formula; space group; case; method; remark; result
(001)-oriented CuNi surface; I41/amd; 15.7 Å film; AM05; -; magnetic moment 0.12 μ_B/atom
(10-11)-oriented Cu3Ir2 surface; R-3m; 4.6 Å film; DFT (LDA); -; electronic density of states near the Fermi level (within about 0.2 eV) 1.067 states/eV per atom
Al3AgAu4Ca2; C222; mercury replacing aluminum (HgAl) (5-fold site), 1 in 9; DFT (r2SCAN); -; electronic density of states near the Fermi level (within about 0.4 eV) 0.395 states/eV per atom
Sc7CoBr12; R-3; -; hybrid DFT (HSE06); -; "calculated widest DOS gap near the Fermi level EF 1.922 eV; calculated gap between the highest occupied and lowest unoccupied levels 0.856 eV"
Pt3Pd2Fe4; Fmm2; -; MACE-MPA-0 (machine-learned potential); -; elastic Debye temperature θD 332.7 K
In6Ga4As5P3Sb2; Cm; -; DFT (LDA); doubtful: it includes the strain energy of another functional's geometry; E_form -0.17 eV per atom
Al7P5As2; R3m; neutral aluminum self-interstitial (Al_i), 56-atom cell, from the pure elements; MS0; doubtful: it includes the strain energy of another functional's geometry; defect formation energy 4.70 eV
PtCo6Nb5; Immm; -; HISS; -; electronic density of states near the Fermi level (within about 0.4 eV) 0.688 states/eV per atom
GaCuBr4; I-4; -; SevenNet-0 (machine-learned potential); -; "GH 4.35 GPa; modulus of elasticity (Hill average) 10.54 GPa; C11 10.44 GPa; C12 0.75 GPa; C13 6.15 GPa; C33 12.70 GPa"
(110)-oriented Ru2V3 surface; P4/mmm; 4.2 Å film; DFT (r2SCAN); -; work function 4.66 eV
CuCo3; P4/mmm; neutral cobalt vacancy (VCo) (next to 8 Co and 4 Cu), 32-atom cell; DFT (r2SCAN); -; "electronic density of states near the Fermi level (within about 0.4 eV) 0.740 states/eV per atom; spin polarisation of the electronic states near the Fermi level -64.94 %; total spin moment per cell 41.77 Bohr magnetons; highest spin magnetic moment among all atomic sites 1.956 Bohr magnetons"
ordered CdS0.5Se0.5; Pmm2; gallium replacing cadmium (GaCd) (site 5 of 6), 1 in 16; hybrid DFT (HSE06); doubtful: the k-mesh, or the interpolation on it, may be too coarse; substitutional energy 1.15 eV
Ru5Pt2; Immm; (010) surface, 5.7 Å film; vdW-DF; doubtful: it includes the strain energy of another functional's geometry; surface formation energy 2.52 J m-2
PbAl2Br6; R3; -; r²SCAN+D3(BJ); -; compression modulus 10 GPa
Co5RhRu2; P3m1; -; hybrid DFT (HSE06); -; "electronic density of states near the Fermi level (within about 0.4 eV) 0.456 states/eV per atom; spin polarisation of the electronic states near the Fermi level -18.44 %; highest spin magnetic moment among all atomic sites 2.218 Bohr magnetons"
AlIn3As2Sb2; Amm2; germanium replacing indium (GeIn) (site 2 of 2), 1 in 12; MS0; doubtful: it includes the strain energy of another functional's geometry; substitutional energy 0.98 eV